First-principles data

With rev-vdW-DF2, we obtain for Si2Cl6* on Co/Si-terminated CoSi(100) with Si* preadsorbed at 13.7 nm⁻² (slab cell with a surface area of 1.17 nm²) (remark: this method missed its lab check on clean surfaces) an adsorption energy ΔE_ads (exothermic negative) of -0.61 eV.
With r²SCAN+rVV10//rev-vdW-DF2, we obtain for (CH3)2NNH2 on Rh(111) with 3.0 preadsorbed CH2CHCH2 per nm² (slab cell with a surface area of 1.01 nm²) (remark: the same calculation in rev-vdW-DF2 missed its lab check on clean surfaces; the slab's lower magnetic state isn't used) an adsorption energy ΔE_ads (exothermic negative) of -1.24 eV and an adsorption energy difference from the bare surface (positive if weaker) of 0.75 eV.
With rev-vdW-DF2, we obtain for Ir(CH2CHCH2)3 on Ir(111) with 1.9 preadsorbed CH2CHCH2 per nm² (slab cell with a surface area of 1.61 nm²) (remark: this method missed its lab check on clean surfaces) an adsorption energy ΔE_ads (exothermic negative) of -1.05 eV.
Calculations on CO2 adsorbed on Al-terminated RuAl(100) precovered with 11.2 CO per nm² (1.07 nm² cell) with rev-vdW-DF2 (remark: this method missed its lab check on clean surfaces; an adsorbed state may be short-lived) yield an adsorption energy ΔE_ads (exothermic negative) of -0.12 eV.
Calculations on SiMe3Cl adsorbed on GaN(0001), with three Cl for every four top Ga atoms (coverage 0.95 per nm², intact) with RPBE-D3//r²SCAN+rVV10 (remark: not checked against measurements; the slab has an unscreened polarization field) yield an adsorbate binding energy E_b (more negative = stronger binding) of -0.34 eV.
Calculations on pyridine adsorbed on fluorinated monoclinic ZrO2(001), with 7.5 bridging F per nm² (coverage 0.93 per nm², intact) with RPBE-D3//r²SCAN+rVV10 (remark: not checked against measurements) yield an adsorbate binding energy E_b (more negative = stronger binding) of -1.24 eV.
Calculations on Mo(N(CH3)2)4 adsorbed on Mo(321) precovered with 6.6 CO per nm² (slab cell with a surface area of 1.67 nm²) with optB88-vdW//rev-vdW-DF2 (remark: the same calculation in rev-vdW-DF2 missed its lab check on clean surfaces; the layer rearranges into a higher form than its reference, and a lower one may exist) yield an adsorption energy ΔE_ads (exothermic negative) of -3.15 eV.
With r²SCAN+rVV10, we obtain for Me3In on the clean (110) face of GaP (adsorbed without dissociation, 0.80/nm²) (remark: this method missed its lab check; partly dissociated, with a bond stretched by over 18%; at best metastable, as a reacted form is lower in r2SCAN+rVV10) an adsorbate binding energy E_b (more negative = stronger binding) of -1.64 eV.